First-principles data

crystal; space group; functional; result; measured
NaCuHfS3; Cmcm; HSEsol; volume 18.9 Å³/atom; -
K2CoVO4(OH); P21; r2SCAN+U; "lead of the best altermagnetic order over the best other 0.0 meV per magnetic atom; mean altermagnetic splitting 0.007 eV; largest altermagnetic splitting 0.04 eV"; -
CuO; C2/c; DFT-r2SCAN; "spin polarisation of a current along its best direction 0.0 %; largest altermagnetic splitting 0.00 eV; mean altermagnetic splitting 0.000 eV; lead of the best altermagnetic order over the best other -5.2 meV per magnetic atom"; -
La3TiAs5; P63/mcm; DFT-r2SCAN; formation energy -1.44 eV/atom; -
double perovskite TiNa2TeO6; -; DFT-r2SCAN; "density 4.84 g/cm³; energy above competing phases 18 meV/atom; cohesive energy 4.73 eV/atom"; -
Na4Sr2SnAs4; P63cm; DFT-HSE06; calculated least direct gap 1.07 eV; -
Be4MnV; P-3m1; DFT-r2SCAN; bulk modulus 124 GPa; -
Ag3Sb; Pm-3n; DFT-PBEsol; "density 9.70 g/cm³; states at Fermi level 0.15 per eV per atom"; Ag3Sb (dyscrasite, Pmm2): density 9.75 g/cm³ (calculated from X-ray cell)
Cs4Mn3Cl12; Im-3m; r2SCAN+U; "largest atomic moment 4.07 μB; magnetisation 0.28 T; size of the spin polarisation at Fermi level 100 %; lead of parallel spins over the best other order 47.5 meV per magnetic atom"; -
MnCs2I6; Fm-3m; DFT-PBE; "density 4.47 g/cm³; energy above competing phases 9 meV/atom; cohesive energy 2.35 eV/atom"; -
FeCdF4; I4/mcm; r2SCAN+U; volume 12.3 Å³/atom; -
Cs2NaYBi2; Ibam; DFT-PBE; "density 4.89 g/cm³; energy above competing phases -59 meV/atom; cohesive energy 2.57 eV/atom"; -